First-principles data

We ran RPBE on r2SCAN+rVV10 geometries on Nb single atom on pristine 1H-phase MoSe2 monolayer, free-standing (remark: not checked against measurements; a trap on the path costs more to leave; assumes that the spin changes freely) and found that its permeation barrier across the sheet, referenced to the landing site is 0.56 eV. When one copper atom on free-standing monolayer 1H-MoSe2 with a vacancy of one molybdenum and three of its selenium neighbours (cut from the upper face) is calculated with r2SCAN+rVV10 (remark: not checked against measurements; leaving the opening costs more), the Eb(top→bottom) through the sheet, referenced to the landing site is 0.09 eV and the energy barrier for penetration through the sheet from below, measured from the landing site is 0.00 eV. We ran RPBE on r2SCAN+rVV10 geometries on Ti (single atom) / free-standing pristine hexagonal SiO2 bilayer (remark: not checked against measurements) and found that its permeation barrier across the sheet, referenced to the landing site is 0.91 eV. We ran rev-vdW-DF2 on r2SCAN+rVV10 geometries on one Sr atom on free-standing pristine monolayer GaS (remark: not checked against measurements; a trap on the path costs more to leave) and found that its permeation barrier across the sheet, referenced to the landing site is 3.19 eV. We ran RPBE on r2SCAN+rVV10 geometries on one Mg atom on free-standing monolayer h-BN with a single N vacancy (remark: not checked against measurements) and found that its Eb(top→bottom) through the sheet, referenced to the landing site is 3.47 eV and its energy barrier for penetration through the sheet from below, measured from the landing site is 3.48 eV. We ran RPBE on r2SCAN+rVV10 geometries on a single Mg atom on freestanding graphene with a double vacancy (remark: not checked against measurements; a trap on the path costs more to leave; leaving the opening costs more) and found that its permeation barrier across the sheet, referenced to the landing site is 0.32 eV. We ran r2SCAN+rVV10 on isolated Ga atom on defective free-standing ML 1T-HfS2 (one V_S, upper S sublayer) (remark: not checked against measurements) and found that its Eb(top→bottom) through the sheet, referenced to the landing site is 2.59 eV and its energy barrier for penetration through the sheet from below, measured from the landing site is 2.14 eV. We ran RPBE on r2SCAN+rVV10 geometries on individual Cu atom on a free-standing 1H-MoS2 monolayer in which O occupies one S site of the upper S plane (remark: not checked against measurements) and found that its Eb(top→bottom) through the sheet, referenced to the landing site is 4.61 eV and its energy barrier for penetration through the sheet from below, measured from the landing site is 4.72 eV. We ran HSE06+rVV10 on r2SCAN+rVV10 geometries on single Mo atom on S-deficient freestanding monolayer 1H-WS2, one S atom removed from the top surface (remark: not checked against measurements; from below, a trap on the path costs more to leave; assumes that the spin changes freely) and found that its Eb(top→bottom) through the sheet, referenced to the landing site is 4.95 eV and its energy barrier for penetration through the sheet from below, measured from the landing site is 2.55 eV. We ran RPBE on r2SCAN+rVV10 geometries on single Ir atom on Se-deficient freestanding monolayer 1H-WSe2, one Se atom removed from the top surface (remark: not checked against measurements; from below, a trap on the path costs more to leave) and found that its Eb(top→bottom) through the sheet, referenced to the landing site is 3.16 eV and its energy barrier for penetration through the sheet from below, measured from the landing site is 0.32 eV. We ran r2SCAN+rVV10 on single Al atom on free-standing ML 1H-WS2 with a pair of nearest-neighbour vacant S columns (remark: not checked against measurements; leaving the opening costs more) and found that its permeation barrier across the sheet, referenced to the landing site is 1.61 eV. We ran HSE06+rVV10 on r2SCAN+rVV10 geometries on free-standing monolayer 1H-MoS2 with a 21.8°, Mo-Mo-bonded 5-7 tilt boundary and one adsorbed Ag atom (remark: not checked against measurements) and found that its permeation barrier across the sheet, referenced to the landing site is 2.74 eV. We ran RPBE on r2SCAN+rVV10 geometries on one Ti atom on free-standing graphene with a divacancy rebuilt as three pentagons and three heptagons (remark: not checked against measurements; assumes that the spin changes freely) and found that its permeation barrier across the sheet, referenced to the landing site is 3.96 eV. We ran rev-vdW-DF2 on r2SCAN+rVV10 geometries on one Ni atom on free-standing monolayer 1H-WS2 with O in place of one S of the upper face (remark: not checked against measurements) and found that its Eb(top→bottom) through the sheet, referenced to the landing site is 4.06 eV and its energy barrier for penetration through the sheet from below, measured from the landing site is 4.55 eV. We ran HSE06-D3(BJ) on r2SCAN+rVV10 geometries on atomic phosphorus (one atom) on a freestanding monolayer h-BN nanosheet with a single B-site vacancy (remark: r2SCAN+rVV10 missed the one such barrier measured; only between two bound sites, not for getting free; leaving the opening costs more; partly strain, at r2SCAN+rVV10's lattice constant) and found that its activation energy for crossing the sheet from the site where it lands is 4.29 eV. We ran r2SCAN+rVV10 on Cu adatom on freestanding h-BN (monolayer) with a four-atom pore, made by removing one N and its three neighbours, with each of the 6 rim atoms capped by a single H (remark: not checked against measurements) and found that its permeation barrier across the sheet, referenced to the landing site is 0.66 eV. When one Pd atom on free-standing monolayer 1H-MoS2 with two S vacancies, one in each face and as close as they can be, at 6% biaxial tension is calculated with r2SCAN+rVV10 (remark: not checked against measurements; leaving the opening costs more), the permeation barrier across the sheet, referenced to the landing site is 0.12 eV. When Sc single atom on pristine 1H-phase WSe2 monolayer, free-standing is calculated with r2SCAN+rVV10 (remark: not checked against measurements; assumes that the spin changes freely), the permeation barrier across the sheet, referenced to the landing site is 1.58 eV. When one Cr atom on free-standing monolayer 1H-TaS2 with O in place of one S of the upper face is calculated with RPBE on rev-vdW-DF2 geometries (remark: not checked against measurements), the Eb(top→bottom) through the sheet, referenced to the landing site is 2.75 eV and the energy barrier for penetration through the sheet from below, measured from the landing site is 2.80 eV. We ran RPBE on r2SCAN+rVV10 geometries on one Pt atom on free-standing monolayer 1T-PtSe2 with one Se vacancy in the upper face (remark: not checked against measurements) and found that its Eb(top→bottom) through the sheet, referenced to the landing site is 2.92 eV and its energy barrier for penetration through the sheet from below, measured from the landing site is 1.13 eV. We ran r2SCAN+rVV10 on isolated Cr atom on defective free-standing ML 1T-PtSe2 (one V_Se, upper Se sublayer) (remark: not checked against measurements) and found that its Eb(top→bottom) through the sheet, referenced to the landing site is 2.10 eV and its energy barrier for penetration through the sheet from below, measured from the landing site is 0.28 eV. When Ta (single atom) / free-standing pristine 1L GaS is calculated with r2SCAN+rVV10 (remark: not checked against measurements; a trap on the path costs more to leave), the permeation barrier across the sheet, referenced to the landing site is 0.08 eV. We ran HSE06+rVV10 on r2SCAN+rVV10 geometries on Zn single atom on pristine 1H-phase WSe2 monolayer, free-standing (remark: not checked against measurements) and found that its permeation barrier across the sheet, referenced to the landing site is 4.29 eV. We ran HSE06+rVV10 on r2SCAN+rVV10 geometries on one Sr atom on defect-free freestanding single-layer 1T-SnS2 (remark: not checked against measurements; a trap on the path costs more to leave) and found that its permeation barrier across the sheet, referenced to the landing site is 2.38 eV. We ran HSE06+rVV10 on r2SCAN+rVV10 geometries on one vanadium atom on an unsupported 1H-WSe2 monolayer with a pair of selenium vacancies stacked directly above one another in the two faces (remark: not checked against measurements) and found that its permeation barrier across the sheet, referenced to the landing site is 2.28 eV. We ran rev-vdW-DF2 on r2SCAN+rVV10 geometries on one Ga atom on defect-free freestanding single-layer 1T-TiS2 (remark: not checked against measurements) and found that its permeation barrier across the sheet, referenced to the landing site is 3.25 eV. When one manganese atom on an unsupported 1H-MoSe2 monolayer with a pair of selenium vacancies stacked directly above one another in the two faces is calculated with r2SCAN+rVV10 (remark: not checked against measurements; the top is a crossing of two electronic states; assumes that the spin changes freely), the permeation barrier across the sheet, referenced to the landing site is 2.24 eV. When one Al atom on a free-standing h-BN sheet, one layer thick, with a 21.8° grain boundary built from 5-7 dislocation cores with N-N bonds is calculated with r2SCAN+rVV10 (remark: not checked against measurements; a trap on the path costs more to leave; from below, a trap on the path costs more to leave; the highest hop lies on one face, not in the crossing), the Eb(top→bottom) through the sheet, referenced to the landing site is 0.52 eV and the energy barrier for penetration through the sheet from below, measured from the landing site is 0.55 eV. When one V atom on free-standing monolayer 1T-SnS2 with one S vacancy in the upper face is calculated with HSE06+rVV10 on r2SCAN+rVV10 geometries (remark: not checked against measurements; a trap on the path costs more to leave; from below, a trap on the path costs more to leave; assumes that the spin changes freely), the Eb(top→bottom) through the sheet, referenced to the landing site is 0.44 eV and the energy barrier for penetration through the sheet from below, measured from the landing site is 1.16 eV. We ran HSE06+rVV10 on r2SCAN+rVV10 geometries on single Y atom on unsupported 1H-phase WS2 monolayer with a pore left by removing one W and its full shell of six S (remark: not checked against measurements; the empty opening is metastable; leaving the opening costs more) and found that its permeation barrier across the sheet, referenced to the landing site is 0.65 eV. When one zinc atom on an unsupported GaS monolayer with one sulfur vacancy on the upper side is calculated with rev-vdW-DF2 on r2SCAN+rVV10 geometries (remark: not checked against measurements; a trap on the path costs more to leave), the Eb(top→bottom) through the sheet, referenced to the landing site is 1.42 eV and the energy barrier for penetration through the sheet from below, measured from the landing site is 1.32 eV. When one Na atom on defect-free freestanding single-layer 1T-SnS2 is calculated with HSE06+rVV10 on r2SCAN+rVV10 geometries (remark: not checked against measurements), the permeation barrier across the sheet, referenced to the landing site is 4.01 eV.